DFT results

cobalt at the (001) twist boundary (Σ5) of fcc iridium, substitutional at Ir site, 2.71 solute atoms/nm² by r²SCAN => minimum Co-Ir internuclear distance 2.65 Å, q_Bader(Co solute) 0.57 e, increase in normal expansion over the pure, solute-free grain boundary -0.06 Å